First-principles data

formula, symmetry, method, result
orthorhombic LaMn2C3, Cmcm, DFT (r2SCAN), largest on-site spin moment (sphere-integrated) 1.62 μB; E(best non-AM order) − E(best AM order) -150 meV per magnetic atom
monoclinic Sc5GeTe5, C2/m, r2SCAN+rVV10, total DOS at the Fermi energy calculated with SOC 0.27 per eV per atom